non-crystalline SiC:H (10 at.% Si, 75 at.% C and 15 at.% H, mass density 2.399 g cm⁻³) was studied in r²SCAN+rVV10 (remark: a learned potential made the glass), where its Young's modulus equals 250.258 GPa, its ⟨CN⟩ equals 3.434, its average distance between bonded atoms equals 1.594 Å, its per-atom formation energy equals 0.423 eV/atom and its hydrostatic pressure P equals 3.347 GPa.